Computed values

| crystal | symmetry | theory | energy of formation [eV per atom] |
|---|---|---|---|
| LaCu3O6 | Cccm | DFT (r2SCAN) | -1.33 |